Calculated properties

PBEsol+U+D3 predicts that the (0001) surface of AgCu3O2 (R-3m) (9.2 Å film) has an ionisation energy of 5.49 eV.

SCAN predicts that Cr8CN3 (C222) has a computed band gap Eg of 0.00 eV.